DFT results

Li3In17N18 in Pm, (001) facet by DFT-r2SCAN (remark: may be polar) -> surface energy per unit area 1.4 J/m2
La2Ni7Al3 in P2/m, (100) surface, no spin by DFT-r2SCAN -> surface energy per unit area 1.5 J/m2
LiMg3IrPtGa2 in P-4m2, (111) facet by r2SCAN+rVV10 -> surface energy per unit area 1.2 J/m2
1T-MoS2, (0001) facet by r2SCAN+rVV10 -> surface energy per unit area 0.2 J/m2
MgW2N4 in Pnnm, (111) facet by DFT-r2SCAN -> surface energy per unit area 1.1 J/m2
PbInGe4N7 in P31c, (0001) facet by DFT-r2SCAN (remark: perhaps lowered by a distortion) -> surface energy per unit area 1.6 J/m2
CoNi2 in Cmcm, (310) surface by DFT-r2SCAN -> surface energy per unit area 2.4 J/m2
La2FeO4 in I4/mmm, (116) facet by DFT-r2SCAN -> surface energy per unit area 0.9 J/m2
TlInSe2 in I-42d, (100) surface by r2SCAN+rVV10 (remark: perhaps lowered by a distortion) -> surface energy per unit area 0.4 J/m2
ReGeSb in P4/nmm, (001) facet by DFT-PBEsol -> surface energy per unit area 0.7 J/m2
Al3H4F5 in C2/c, (10-2) facet by DFT-r2SCAN -> surface energy per unit area 0.8 J/m2
Ti5O7 in C2/m, (10-1) surface by DFT-r2SCAN -> surface energy per unit area 1.3 J/m2
FeCoSi2 in P2_1, (001) facet by DFT-r2SCAN -> surface energy per unit area 2.2 J/m2
TiC in P6_3/mmc, (10-12) facet by DFT-r2SCAN -> surface energy per unit area 2.7 J/m2; vs measured: TiC (Fm-3m): mean surface energy 1.19 J/m² (polycrystal)
GeSiB5 in P2_1/c, (21-1) facet by DFT-r2SCAN -> surface energy per unit area 2.3 J/m2
CsZn4Ga5Te3Se3S6 in P1, (1-10) facet by r2SCAN+rVV10 -> surface energy per unit area 0.5 J/m2